DFT results

| formula | system | functional | remark | coverage-induced shift of the transition-state energy from its clean-surface value, both relative to the gas phase [eV] |
|---|---|---|---|---|
| the reaction NH3* → NH2* + H* on Mo(321) precovered with 1.2 C6H6 per nm² | 1.67 nm² cell | RPBE//rev-vdW-DF2 | the clean surface's cell may differ in width | 0.07 |
| the reaction Ru(CH3)Cp(CO)2* → Ru(CH3)Cp(CO)* + CO* on Ru(0001) precovered with 1.9 (Cp) per nm² | 1.59 nm² cell | rev-vdW-DF2 | this method missed its lab check on clean surfaces' barriers; the clean surface's value is doubtful | 0.08 |